bare Mo(110) versus amorphous SiO2 with 4.1 OH per nm², initial uptake of MoOCl4 after the inhibitor acetylacetone (enol) (100 Pa; a full layer wherever it stays), precursor at 10 Pa by transition-state theory on optB88-vdW//r2SCAN+rVV10 (no better than guessing on published processes) (remark: r2SCAN+rVV10 missed its lab check on sticking probabilities; first steps on ideal surfaces, not a film's selectivity; one patch of a glass that a learned potential made; the limits are for a further step that takes 1 s or no time; the slab has a lower form; this approach missed its lab check on selectivity; uptake on Mo(110) may be too high) => lower limit of log10 of the uptake rate on Mo(110) over that on SiO2 (400 °C) -5.4, lower limit of log10 of the uptake rate on Mo(110) over that on SiO2 (550 °C) -6.8, upper limit of log10 of the uptake rate on Mo(110) over that on SiO2 (400 °C) 1.9, upper limit of log10 of the uptake rate on Mo(110) over that on SiO2 (550 °C) 2.0